First-principles data

With PBE, we obtain for NbW2 [Fmmm] (+2.4% biaxial strain in the (001) plane, other dimensions held) a mean distance to the nearest neighbour of 2.779 Å, a shortest distance from Nb to its first shell of neighbours of 2.847 Å and a longest distance from Nb to its first shell of neighbours of 2.851 Å.

With PBEsol, we obtain for NiCuAl₂ [P4/mmm] (same cell size and shape as RuCuAl₂) a mean distance to the nearest neighbour of 2.565 Å and a mean distance from the Ni site to its 8 nearest neighbours of 2.565 Å.

Calculations on MgIn₂HfO₆ [P3̄m1] (uniaxial ε_[112̄0] = +2.25%, ε⊥ = 0) with r2SCAN yield a mean distance to the nearest neighbour of 2.094 Å, a shortest distance from Mg to its first shell of neighbours of 2.231 Å and a longest distance from Mg to its first shell of neighbours of 2.286 Å.

Calculations on RuCoNi [Cm] (+2.4% biaxial strain in (100), no Poisson relaxation) with PBEsol yield a mean distance to the nearest neighbour of 2.528 Å, a shortest distance from Ni to its first shell of neighbours of 2.542 Å and a longest distance from Ni to its first shell of neighbours of 2.634 Å.

Calculations on V5B2Si [I4/mcm] (+3% uniaxial strain along [110], other dimensions held) with r2SCAN yield a mean distance to the nearest neighbour of 2.195 Å, a shortest distance from V to its first shell of neighbours of 2.241 Å and a longest distance from V to its first shell of neighbours of 2.677 Å.

Calculations on InGa₅As₆ [Pmm2] (sheared by +6.75% between the [001] and [100] axes) with PBEsol yield a mean distance to the nearest neighbour of 2.444 Å, a shortest distance from As to its first shell of neighbours of 2.427 Å and a longest distance from As to its first shell of neighbours of 2.615 Å.

With PBE, we obtain for Heusler AuCuZn2 [Fm-3m] (+2% uniaxial strain along [111], other dimensions held) a mean distance to the nearest neighbour of 2.672 Å, a shortest distance from Au to its first shell of neighbours of 2.681 Å and a longest distance from Au to its first shell of neighbours of 2.705 Å.

Calculations on ordered GaSe₀.₇₅S₀.₂₅ [P3m1] (sheared by +3.6% between the [112̄0] and [0001] axes) with r2SCAN+D3(BJ) yield a mean distance to the nearest neighbour of 2.418 Å, a shortest distance from S to its first shell of neighbours of 2.365 Å and a longest distance from S to its first shell of neighbours of 2.369 Å.